DFT results

[RPBE//rev-vdW-DF2] SiCl2 adsorbed on Ru(0001) precovered with 15.7 Si per nm², 1.02 nm² cell (remark: the same calculation in rev-vdW-DF2 missed its lab check on clean surfaces; the layer is metastable): adsorption energy (negative if bound) = -1.42 eV, change in adsorption energy from the clean surface (positive if weaker) = 1.07 eV
[HSE06 ΔSCF on r2SCAN+rVV10 geometries] hydroxylated monoclinic HfO2(-111) surface (2.3 terminal OH/nm², 2.3 bridging OH/nm²), O atom (bonded to H and C; donating an H bond to O) of intact adsorbed acetic acid, θ = 0.76 nm⁻² (remark: not checked against measurements; at best metastable, as a reacted form is lower): core-level O 1s binding-energy shift (relative to O bonded to H and C in gaseous AcOH) = -1.89 eV
[PBEsol + Landauer transport] the Σ17 (410)[001] symmetric tilt grain boundary in fcc Cu (remark: the same calculation in r2SCAN missed its lab check): specific resistance = 0.126 fΩ m², mean electron reflection probability = 12.6 %, Landauer conductance per area = 0.9953 ×10¹⁵ S/m²
[ωB97M-V//ωB97X-D3(BJ)] gaseous Ta, name: tantalum atom (remark: not checked against measurements; an atom's spin-orbit lowering may be too small): adiabatic ionization energy = 7.71 eV
[r2SCAN meta-GGA] asymmetric 52.2° Σ75 CSL boundary (3 -4 0)/(2 -11 10) decorated with carbon in NiAl (structure type CsCl), energetically lowest configuration sampled, 1.63 solute atoms per square nanometre (remark: the solute changed the boundary's structure): shortest C-Ni distance = 1.91 Å, mean Voronoi volume of the C solute atoms = 8.0 Å³
[ωB97X-D3(BJ)] gaseous InBr2I⁺, doublet, cation of: dibromoiodoindium: highest Hirshfeld spin population on one Br atom = 0.33, Hirshfeld spin population on the I atom = 0.67
[ωB97M-V//ωB97X-D3(BJ)] gaseous BaBr, name: barium monobromide: Ba 6s share of the extra electron's orbital in the relaxed anion = 88 %, share of the extra electron's orbital in the relaxed anion that lies outside the free atoms' occupied shells = 10 %, root-mean-square radius of the extra electron's orbital in the relaxed anion = 3.3 Å
[r2SCAN meta-GGA] Mo_i in amorphous SiO2, q = 0, average of the lowest-energy sites of the cells (remark: a learned potential made the glass): Bader charge of Mo = 1.01 e, net spin moment = 4 μB
[DFT (PBEsol)] Pca2₁ HfO2 with 6.25% Sm on cation sites, compensated by vacancies on 1.56% of O sites, stress-free, one Hf30Sm2O63 SQS, monodomain, 1 = long axis, 3 = polarization direction with fluorite as the nonpolar reference (remark: not checked against measurements): piezoelectric constant e33 = -1.38 C/m², piezoelectric constant e31 = -1.41 C/m², piezoelectric constant e32 = -1.42 C/m², piezoelectric constant e15 = -0.22 C/m², piezoelectric constant e24 = 0.64 C/m²
[ωB97M-V//ωB97X-D3(BJ)] gas-phase reaction Zr(N(CH3)2)4 + SiH3NHSiH3 → Zr(N(SiH3)2)(N(CH3)2)3 + HN(CH3)2, second reactant: a molecular model of an imide bridge; surface modeled: silicon nitride: Eckart tunneling factor at the highest transition state (100 °C) = 1, Eckart tunneling factor at the highest transition state (200 °C) = 1, Eckart tunneling factor at the highest transition state (300 °C) = 1, Eckart tunneling factor at the highest transition state (400 °C) = 1
[rev-vdW-DF2] HfSi [Pnma], (111) surface, outer planes as cut: Si/Hf/Hf/Si at depths of 0.0/0.3/0.6/0.9 Å, axes: 6.9 × 3.8 × 5.2 Å (remark: not checked against measurements): surface energy = 2.36 J/m2
[r2SCAN ΔSCF on r2SCAN+rVV10 geometries] clean (110) surface of molybdenum, C atom (in C4H4S; bonded to H, C and S, and to Mo of the surface) of reacted thiophene (rearranged), θ = 0.89 nm⁻² (remark: its lab check passed, but had no case like this; other products may be lower): core-level C 1s binding energy (from the Fermi level, calibrated to one measured line) = 284.01 eV
[transition-state theory on optB88-vdW//r2SCAN+rVV10] amorphous Al2O3 with 7.2 OH/nm², reaction O-[C3H9Si]* + MoCp2H2 → O-MoH(C5H5)2* + [C3H9Si]H (MoCp2H2 = bis(cyclopentadienyl)dihydridomolybdenum) at a full inhibitor layer of (dimethylamino)trimethylsilane (bound by SiMe3(NMe2) + H* → SiC3H9* + C2H7N; 2.7 per nm²), less one molecule per cell,, 1.11 nm² slab cell, gas phase at 10 Pa (remark: not checked against measurements; from a constrained structure, not a true saddle; one patch of a glass that a learned potential made; the slab has a lower form; with estimated vibrations): log10 of the rate constant of the reaction from the adsorbed state in s⁻¹ (250 °C) = -18.0
[r2SCAN-D4//ωB97X-D3(BJ)] gas-phase dissociative ionization e⁻ + CF3OH → CF3O⁺ (much stretched) + H + 2 e⁻, parent molecule: trifluoromethanol (remark: DFT may falsely share the charge between the ion's pieces): thermochemical threshold energy at 0 K = 17.54 eV
[transition-state theory on rev-vdW-DF2//r2SCAN+rVV10] amorphous Si3N4 film surface with NH2 and NH site densities of 4.3 and 4.3 nm⁻², respectively, reaction C5H7O2* + H2 → Hacac + H* at a full inhibitor layer of acetylacetone (enol) (bound by Hacac + NH2* → C5H7O2* + NH3; 3.4 per nm²), 1.16 nm² slab cell, gas phase at 10 Pa (remark: r2SCAN+rVV10 missed its lab check on layers' densities and losses; a higher saddle may lie on the way; its edge-sharing tetrahedra may be unusually reactive; one patch of a glass that a learned potential made; the loss may only thin the layer; the slab has a lower form): log10 of the net rate per site in s⁻¹, ignoring competing reactions (150 °C) = -20.4, log10 of the net rate per site in s⁻¹, ignoring competing reactions (250 °C) = -16.0, log10 of the net rate per site in s⁻¹, ignoring competing reactions (350 °C) = -13.0, log10 of the net rate per site in s⁻¹, ignoring competing reactions (450 °C) = -10.8
[PBEsol on rescaled r2SCAN geometries (VASP)] Al [No. 225], Pd substituting for Al at the (111) coherent twin boundary (remark: not checked against measurements): segregation energy (on the site nearest the fault plane, negative if bound) = 0.017 eV, segregation energy (on the lowest site near the fault, negative if bound) = -0.021 eV
[scalar-relativistic r2SCAN] isolated system of one neutral zinc atom and one neutral xenon atom, lowest-lying state found, unrestricted orbitals: expectation value of S² (2.2 Å apart) = 0.00, expectation value of S² (2.4 Å apart) = 0.00, expectation value of S² (2.6 Å apart) = 0.00, expectation value of S² (2.8 Å apart) = 0.00, expectation value of S² (3 Å apart) = 0.00, expectation value of S² (3.25 Å apart) = 0.00
[PBEsol + non-self-consistent spin-orbit coupling on rescaled r2SCAN geometries] Rh [No. 225], self-supporting film (orientation (110), thickness 0.67 nm), 5-layer slab at 300 K, current in the [001] direction (remark: not checked against measurements; functionals differ widely on its moments): ballistic conductance per width (Fermi level shifted by -0.2 eV) = 11.9 G₀/nm, ballistic conductance per width (Fermi level shifted by -0.1 eV) = 12.8 G₀/nm, ballistic conductance per width (Fermi level shifted by +0.1 eV) = 12.1 G₀/nm, ballistic conductance per width (Fermi level shifted by +0.2 eV) = 13.5 G₀/nm
[transition-state theory on ωB97M-V//r2SCAN+rVV10 with a CCSD(T) cluster correction] mono-H-terminated Si(100)-(2×1) (one H bonded to each dimer atom), etch step (*Si)2(*SiH)SiH + HCl(g) → (*Si)2SiHCl + *SiH2 (HCl breaking the Si-Si dimer bond), 1.18 nm² supercell (remark: r2SCAN+rVV10 missed its lab check on barriers): log10 of the rate of crossing the barrier in s⁻¹ (from the gas at 1 Torr, per free site, 25 °C) = -21.1, log10 of the rate of crossing the barrier in s⁻¹ (from the gas at 1 Torr, per free site, 250 °C) = -10.7, log10 of the rate of crossing the barrier in s⁻¹ (from the gas at 1 Torr, per free site, 600 °C) = -5.0, log10 of the rate constant of crossing the barrier in s⁻¹ (from the adsorbed state, 25 °C) = -15.0
[r2SCAN meta-GGA] amorphous form of InGaZnO4, O atom (bonded to 2 In and 1 Ga; 3.90 Å from the defect) at interstitial H (charge +1; as a hydroxyl; nearest metals In at 2.4 Å, In at 2.6 Å, Ga at 2.9 Å, In at 3.0 Å and Ga at 3.1 Å) (remark: not checked against measurements; a learned potential made the glass; without the cell's charged background, about 0.2 eV higher per unit of positive charge; with the core hole its sign may differ): initial-state O 1s binding-energy shift (relative to its element's mean in the defect-free film) = -0.30 eV, initial-state O 1s binding-energy shift (relative to the same atom without the defect) = 0.17 eV
[transition-state theory on optB88-vdW//r2SCAN+rVV10] bare tungsten(110), reaction Ru(EtCp)2 → C14H17Ru* + H* (by C-H scission; Ru(EtCp)2 = bis(ethylcyclopentadienyl)ruthenium) at a full inhibitor layer of trimethoxy(propyl)silane (bound by Si(nPr)(OMe)3 → SiC5H13O2* + CH2O* + ½ H2; 2.0 per nm²), less one molecule per cell,, 1.48 nm² slab cell, gas phase at 10 Pa (remark: not checked against measurements; the reference layer relaxed to a lower form; with estimated vibrations): log10 of the net rate per site in s⁻¹, ignoring competing reactions (150 °C) = 4.2, log10 of the net rate per site in s⁻¹, ignoring competing reactions (250 °C) = 4.1, log10 of the net rate per site in s⁻¹, ignoring competing reactions (350 °C) = 4.1
[PBE0-D3(BJ)] gaseous BMe2(CH2Ph): dipole moment = 0.62 D, HOMO energy = -6.72 eV, calculated HOMO-LUMO gap = 6.27 eV, zero-point energy = 512.3 kJ/mol, standard entropy at 298 K = 427 J/(mol K), harmonic wavenumber of the strongest infrared band = 1330 cm-1
[ωB97M-V//r2SCAN+rVV10] AlMe3 adsorbed on 4H-SiC(000-1), with one H on each top C atom, coverage 1.02 per nm², intact (remark: not checked against measurements; counts from the monomer, though the vapour can be largely dimers): adsorption energy (negative if bound) = -0.54 eV
[r2SCAN+rVV10] monolayer MoS2, with one top S in 16 missing, etch step HCl(g) → Cl (on 1 Mo) + H (on 2 Mo) (HCl splitting its H-Cl bond, starting over Mo and S), 1.40 nm² supercell (remark: not checked against measurements): activation barrier (from the adsorbed state) = 0.70 eV, transition-state energy (relative to the separated reactants) = 0.46 eV, reverse barrier = 0.52 eV, overall barrier (largest rise from any state to a later one) = 0.70 eV
[HSE06 on r2SCAN geometries] amorphous In-Ga-Zn oxide (In:Ga:Zn = 5:1:3), In atom (neighbours O at 2.04, 2.11, 2.22 and 2.23 Å; H at 1.84 Å; nearest metal In at 3.14 Å; 1.84 Å from the defect) at an O vacancy holding one H (charge -1; as H on metal; the missing O was bonded to 2 In, 1 Ga and 1 Zn; nearest metals In at 1.8 Å, In at 1.9 Å, In at 2.7 Å, In at 3.3 Å and Ga at 3.6 Å) (remark: such values missed their lab check, which had only other elements; a learned potential made the glass; it may ionize in a larger cell; metals trap two of the electrons, and in HSE06 such forms are almost never as stable as charge +1): quadrupole coupling C_Q of ¹¹⁵In = 285 MHz, field-gradient asymmetry η = 0.63
[B2GP-PLYP-D3(BJ)//ωB97X-D3(BJ)] e + ClCO → O + CCl+ + 2e (dissociative ionization, gas phase) (remark: not checked against measurements): thermochemical threshold energy at 0 K = 16.11 eV
[ωB97M-V//ωB97X-D3(BJ)] Cl atom loss from gas-phase OsCl4⁻ to give OsCl3⁻ (remark: not checked against measurements): dissociation energy at 0 K = 3.81 eV
[ωB97X-D3(BJ)] gas-phase CH3OH activation by CuCl through oxidative addition to yield CuH(CH3O)Cl: Hirshfeld charge on the Cu in the first reactant = 0.42 e, O-H distance (reacting bond in the second reactant) = 0.96 Å, O-H Mayer bond order (reacting bond in the second reactant) = 0.98, Hirshfeld charge on the O in the second reactant = -0.26 e
[r2SCAN on r2SCAN+rVV10 geometries] pristine RuAl(110), surface Ru atom (bonded to 6 Al and 4 Ru, and to O of the adsorbate; level with the adsorbate-free surface's top heavy atom; one of 2 alike) beside reacted RuO4 (split into O2Ru (on Al and Ru) and 2 × O (on Al and Ru)), θ = 1.00 nm⁻² (remark: other products may be lower): Bader charge of Ru (ground state) = -1.27 e, Bader charge of Ru (with the core hole, counting its charge) = -1.20 e, range of the initial-state Ru 3d5/2 shifts over the like atoms (highest less lowest) = 0.09 eV
[ωB97M-V//ωB97X-D3(BJ)] gaseous WSCl2, name: dichlorosulfidotungsten (remark: not checked against measurements; a ground state's spin is unsure): vertical ionization energy = 8.62 eV, adiabatic ionization energy = 8.35 eV, vertical electron affinity = 2.04 eV, adiabatic electron affinity = 2.11 eV, anion vertical detachment energy = 2.18 eV
[transition-state theory on r2SCAN+rVV10] amorphous SiO2 with an OH coverage of 4.1 nm⁻², etch step (*O)SiF3 + CF2(g) → SiF3-CF2-*O (CF2 inserting into the Si-O back bond; once the site has reacted with 2 HF), Si site with initial d(Si–F) = 1.56, 1.57, 1.57 Å and d(Si–O) = 1.60 Å, 1.45 nm² supercell (remark: this method missed its lab check on barriers; one patch of a glass that a learned potential made; one site of one small amorphous model; the surface is metastable, as it has a lower form): log10 of the rate of crossing the barrier in s⁻¹ (from the gas at 1 Torr, per free site, 25 °C) = -4.2, log10 of the rate of crossing the barrier in s⁻¹ (from the gas at 1 Torr, per free site, 250 °C) = -2.1, log10 of the rate of crossing the barrier in s⁻¹ (from the gas at 1 Torr, per free site, 600 °C) = -0.9, log10 of the rate constant of crossing the barrier in s⁻¹ (from the adsorbed state, 25 °C) = -0.3, log10 of the rate constant of crossing the barrier in s⁻¹ (from the adsorbed state, 250 °C) = 4.4, log10 of the rate constant of crossing the barrier in s⁻¹ (from the adsorbed state, 600 °C) = 6.8
[detailed balance with unit sticking on RPBE//rev-vdW-DF2] H2O adsorbed on Al-terminated γ-TiAl(110) (remark: the same calculation in rev-vdW-DF2 missed its lab check on binding energies): log10 of the desorption rate constant in s⁻¹ (200 °C) = 12.4, log10 of the desorption rate constant in s⁻¹ (300 °C) = 12.7, log10 of the desorption rate constant in s⁻¹ (400 °C) = 12.9